Simulation summary

B substituting for Si at the Σ3 (111)[1-10] symmetric tilt grain boundary in diamond-cubic Si (most stable site, charge -1, one solute atom per 1.16 nm²) was studied in r2SCAN (remark: no finite-size charge correction), where its smallest B-Si spacing around the B solute equals 2.08 Å, its atoms-in-molecules (AIM) charge of the B solute atom equals -1.30 e and its Voronoi polyhedral volume of the B solute atom equals 14.9 Å3.